{"formula": "Au4Be3", "sg": "I4/mmm, No. 139", "xc": "r²SCAN", "density [g/cc]": 14.31, "energy relative to competing phases [meV atom⁻¹]": 6, "cohesion energy [eV atom⁻¹]": 3.70, "DOS at the Fermi level [per eV per atom]": 0.21}
{"formula": "Ba2ZnBi2", "sg": "Ibam, No. 72", "xc": "r²SCAN+rVV10", "density [g/cc]": 6.76, "energy relative to competing phases [meV atom⁻¹]": -35, "cohesion energy [eV atom⁻¹]": 3.18}
{"formula": "Ca3Mg2O2N2", "sg": "R-3m, No. 166", "xc": "HSE", "calculated band gap E_g [eV]": 3.76}
{"formula": "BaHfSe3", "sg": "P63/mmc, No. 194", "xc": "r²SCAN+U", "density [g/cc]": 6.37, "energy relative to competing phases [meV atom⁻¹]": 70}
{"formula": "1T-lithium vanadium disulfide", "xc": "r²SCAN", "density [g/cc]": 3.21, "energy relative to competing phases [meV atom⁻¹]": -24, "cohesion energy [eV atom⁻¹]": 4.41}
{"formula": "Ti3O2N2", "sg": "Cmmm, No. 65", "xc": "r²SCAN", "width of the energy window where the principal components of Re ε differ in sign [eV]": 0.00, "chroma C*": 20, "lightness index L*": 52, "CIELAB a*": 18, "CIELAB yellow-blue coordinate b*": 8, "smallest eigenvalue of the plasma frequency tensor [eV]": 4.29}
{"formula": "Zn2SeS", "sg": "P-4m2", "xc": "r²SCAN", "calculated band gap E_g [eV]": 2.17}
{"formula": "Mg2TeS", "sg": "P63/mmc", "xc": "r²SCAN+rVV10", "volume per atom [Å³ per atom]": 21.6}
{"formula": "PtSiP4", "sg": "P21/c, No. 14", "xc": "r²SCAN", "shear modulus [GPa]": 111, "Young's modulus [GPa]": 268}
{"formula": "Mn3TiO8", "sg": "P-1", "xc": "r²SCAN+U", "shear modulus [GPa]": 81, "Young's modulus [GPa]": 211}
{"formula": "La4Ti3O12", "sg": "R-3, No. 148", "case": "temperature: 300", "xc": "HSE", "HSE06 BTE lattice thermal conductivity κ_L in the best-conducting direction at 300 K [W m⁻¹ K⁻¹]": 2.72, "HSE06-BTE average κ_lat at 300 K with no isotope scattering [W m⁻¹ K⁻¹]": 2.60, "four-phonon scattering fraction for heat-carrying phonons at 300 K (BTE, HSE06) [%]": 13.0, "phonon MFP at 50% of cumulative κ_L at 300 K from the HSE06 Boltzmann transport equation [nm]": 19.0, "phonon thermal conductivity along a at 300 K from the BTE with HSE06 force constants [W m⁻¹ K⁻¹]": 2.72, "HSE06 phonon thermal conductivity in the b direction at 300 K from Boltzmann transport theory [W m⁻¹ K⁻¹]": 2.72}
{"formula": "TaFeB3", "sg": "Cmcm, No. 63", "xc": "r²SCAN", "formation energy per atom [eV atom⁻¹]": -0.53}
{"formula": "GaCrF6", "sg": "R32, No. 155", "xc": "r²SCAN+U", "volume per atom [Å³ per atom]": 11.6}
{"formula": "V6IrSi", "sg": "Pm-3", "case": "(211) surface", "xc": "r²SCAN", "surface energy γ [J/m^2]": 2.95}
{"formula": "GaAl3Te6", "sg": "P1", "xc": "HSE", "calculated minimum direct energy gap [eV]": 1.39, "calculated band gap with SOC [eV]": 1.28}
{"formula": "LaGaN2", "sg": "Pna21, No. 33", "xc": "a learned potential, harmonic, on a structure that the potential relaxed and DFT didn't", "frequency of the softest zone-centre optic mode with a machine-learning interatomic potential (negative when imaginary) [cm⁻¹]": 59, "ω_max(Γ) (MLIP, no LO-TO splitting) [cm⁻¹]": 683, "phonon ω_min over cell-doubling q (ML potential, < 0 if imaginary) [cm⁻¹]": 25, "largest imaginary phonon frequency from a machine-learning potential (given as negative, 0 if none) [cm⁻¹]": 0, "upper limit of the phonon spectrum predicted by an ML potential [cm⁻¹]": 689, "MLIP-predicted mean phonon wavenumber [cm⁻¹]": 321}
{"formula": "Cu2PdO3", "sg": "C2/c, No. 15", "case": "temperature: 300", "xc": "r²SCAN+U", "4-phonon to total scattering rate ratio τ_4ph⁻¹/τ_tot⁻¹ for heat-carrying modes (phonon BTE, r2SCAN+U, 300 K) [%]": 8.1, "Λ_50 (r2SCAN+U phonon BTE, 300 K) [nm]": 155.2, "increase in κ_L for isotopically pure versus natural material at 300 K in r2SCAN+U [%]": 4.5}
{"formula": "Y5Ru2Bi", "sg": "I4/mcm, No. 140", "xc": "r²SCAN", "net spin moment [μB/atom]": 0.00}
{"formula": "TiTe5", "sg": "Cmcm, No. 63", "xc": "r²SCAN+D4", "density [g/cc]": 5.87, "energy relative to competing phases [meV atom⁻¹]": 4, "DOS at the Fermi level [per eV per atom]": 0.10}
{"formula": "Zn2SiS2", "sg": "Imm2", "xc": "r²SCAN", "density [g/cc]": 3.75, "energy relative to competing phases [meV atom⁻¹]": 42, "cohesion energy [eV atom⁻¹]": 3.45}
{"formula": "SrGa2As2", "sg": "P63/mmc, No. 194", "xc": "Meep, on r²SCAN with the gap of HSE06", "extinction ratio of the wire-grid polariser at a wavelength of 365 nm [dB]": 47.9, "WGP transmittance at 365 nm [%]": 55}
{"formula": "BeSiAs2", "sg": "Pmc21, No. 26", "xc": "DD-RSH-CAM with spin-orbit coupling", "offset of the lowest direct gap above the band gap calculated with DD-RSH-CAM [eV]": 0.31}
{"formula": "PaMn2", "sg": "Fd-3m", "xc": "r²SCAN", "bulk elastic modulus [GPa]": 87}
{"formula": "wurtz-stannite Cu2CdSiSe4", "xc": "r²SCAN", "calculated band gap E_g [eV]": 0.80}